DFT results

When trigonal Mn₃STe₂ (P3m1) is calculated with MACE-MPA-0 (machine-learned potential), the G_VRH is 13.91 GPa, the Young's modulus (Voigt–Reuss–Hill average) is 36.97 GPa, the C11 is 54.83 GPa, the C12 is 26.19 GPa, the C13 is 23.84 GPa and the C33 is 67.45 GPa.
When rhombohedral Pb₂ZnCa₄ (R3̄m) (on the lattice of Ca4HgPb2) is calculated with DFT-PBEsol, the G_VRH is 22.66 GPa, the Young's modulus (Voigt–Reuss–Hill average) is 54.54 GPa, the C11 is 61.95 GPa, the C12 is 15.97 GPa, the C13 is 14.81 GPa and the C33 is 60.96 GPa.
When Ba3Pb2Ge2 (Immm) is calculated with PET-OMat-S (machine-learned potential), the G_VRH is 13.99 GPa, the Young's modulus (Voigt–Reuss–Hill average) is 36.00 GPa, the Poisson's ratio (Voigt–Reuss–Hill average) is 0.286, the v_L (polycrystal) is 2.739 km/s, the transverse elastic wave velocity in the polycrystal is 1.499 km/s and the Debye temperature derived from elastic moduli is 149.3 K.
When Ba4Au4AsPBi2 (P-6m2) is calculated with SevenNet-0 (machine-learned potential), the G_VRH is 10.40 GPa, the Young's modulus (Voigt–Reuss–Hill average) is 28.72 GPa, the Poisson's ratio (Voigt–Reuss–Hill average) is 0.381, the v_L (polycrystal) is 2.552 km/s, the transverse elastic wave velocity in the polycrystal is 1.119 km/s and the Debye temperature derived from elastic moduli is 119.7 K.
We ran MACE-MPA-0 (machine-learned potential) on monoclinic AlGaSb₂ (Cm) and found that its G_VRH is 16.00 GPa, its Young's modulus (Voigt–Reuss–Hill average) is 42.70 GPa, its Poisson's ratio (Voigt–Reuss–Hill average) is 0.334, its v_L (polycrystal) is 3.300 km/s, its transverse elastic wave velocity in the polycrystal is 1.648 km/s and its Debye temperature derived from elastic moduli is 190.9 K.
When WAu5 (Cmmm) is calculated with PET-OMat-S (machine-learned potential), the G_VRH is 27.01 GPa, the Young's modulus (Voigt–Reuss–Hill average) is 76.72 GPa, the Poisson's ratio (Voigt–Reuss–Hill average) is 0.420, the v_L (polycrystal) is 3.265 km/s, the transverse elastic wave velocity in the polycrystal is 1.213 km/s and the Debye temperature derived from elastic moduli is 157.5 K.
We ran PET-OMat-S (machine-learned potential) on tetragonal PtSnS₄ (P4̄m2) and found that its G_VRH is 27.87 GPa, its Young's modulus (Voigt–Reuss–Hill average) is 69.10 GPa, its C11 is 88.89 GPa, its C12 is 17.22 GPa, its C13 is 29.66 GPa and its C33 is 68.14 GPa.
When tetragonal Al₅Ru₂Co₂Rh (P4/mmm) is calculated with DFT (r2SCAN), the G_VRH is 126.5 GPa, the Young's modulus (Voigt–Reuss–Hill average) is 315.6 GPa, the C11 is 352.4 GPa, the C12 is 135.5 GPa, the C13 is 133.7 GPa and the C33 is 366.4 GPa.